Simulation summary

Compound, System, Theory, Remark, ΔE‡ for 10 Å migration from the lowest-energy site [eV]
extra rhodium atom in amorphous SiO2 with an OH content of one group per six Si atoms, "charge: +1, configurational average over supercells", r²SCAN, not checked against measurements; the glass is a bond-switching model, 0.88
single W impurity in organosilicate low-k glass (SiCOH) with one methyl group for each three Si, "charge: 0, configurational average over supercells", PBEsol on r2SCAN geometries, not checked against measurements; the glass is a bond-switching model; an electronic state is unsure; a saddle is unconfirmed; a lower path may be missing, 3.45
rhodium interstitial in amorphous Si2N2O, "charge: 0, configurational average over supercells", HSE06 on r2SCAN geometries, not checked against measurements; a learned potential made the glass; the guest binds to a flaw of the glass in some cells; a lower path may be missing, 2.35
iridium interstitial in amorphous CaMgSi2O6, "charge: +1, configurational average over supercells", r²SCAN, not checked against measurements; a learned potential made the glass, 3.10
rhodium interstitial in amorphous In2O3, "charge: +3, configurational average over supercells", HSE06 on r2SCAN geometries, not checked against measurements; a learned potential made the glass; charge or spin leaves the guest in some cells; an electronic state is unsure; a lower path may be missing, 3.91
cobalt interstitial in amorphous SnO2, "charge: +3, configurational average over supercells", DD-PBE0 on r2SCAN geometries, not checked against measurements; a learned potential made the glass; a lower path may be missing, 2.88
potassium interstitial in amorphous ZnSnO3, "charge: +1, configurational average over supercells", r2SCAN+rVV10 on r2SCAN geometries, not checked against measurements; a learned potential made the glass, 2.59
lithium interstitial in amorphous HfAl2O5, "charge: +1, configurational average over supercells", PBEsol on r2SCAN geometries, not checked against measurements; a learned potential made the glass, 1.84
extra Co atom in densified amorphous SiO2, "charge: +1, configurational average over supercells", r2SCAN+rVV10 on r2SCAN geometries, not checked against measurements; the glass is a bond-switching model, 0.72
nickel interstitial in amorphous Al3O3N, "charge: +1, configurational average over supercells", HSE06 on r2SCAN geometries, "not checked against measurements; a learned potential made the glass; a lower path may be missing; the glass settles at the lowest site, which raises the barrier", 2.05
cobalt interstitial in amorphous TeO2, "charge: 0, configurational average over supercells", PBEsol on r2SCAN geometries, not checked against measurements; a learned potential made the glass; charge or spin leaves the guest in some cells, 2.05
rhodium interstitial in amorphous La2Si2O7, "charge: +1, configurational average over supercells", PBEsol on r2SCAN geometries, not checked against measurements; a learned potential made the glass, 2.31
interstitial Nb in a-SiCN:H with 39 at.% H, "charge: 0, configurational average over supercells", HSE06 on r2SCAN geometries, not checked against measurements; the glass is a bond-switching model; a saddle is unconfirmed; a lower path may be missing; charge or spin leaves the guest in some cells; an electronic state is unsure, 4.21
an extra Mg atom in amorphous Si4O5N2, "charge 0, mean over cells", DD-PBE0 on r2SCAN geometries, not checked against measurements; a learned potential made the glass; a lower path may be missing, 2.70
an extra Mo atom in amorphous Ta3N5, "charge +6, mean over cells", r2SCAN+rVV10 on r2SCAN geometries, not checked against measurements; a learned potential made the glass; a lower path may be missing, 5.45
extra Rh atom in densified amorphous SiO2, "charge: +1, configurational average over supercells", r2SCAN+rVV10 on r2SCAN geometries, not checked against measurements; the glass is a bond-switching model, 1.05
an extra Mo atom in amorphous CaMgSi2O6, "charge +3, mean over cells", DD-PBE0 on r2SCAN geometries, not checked against measurements; a learned potential made the glass; a lower path may be missing, 4.52
an extra Sn atom in amorphous Si4O5N2, "charge 0, mean over cells", HSE06 on r2SCAN geometries, not checked against measurements; a learned potential made the glass; a lower path may be missing, 3.55
cobalt interstitial in amorphous La2Hf2O7, "charge: 0, configurational average over supercells", r2SCAN+rVV10 on r2SCAN geometries, not checked against measurements; a learned potential made the glass, 1.39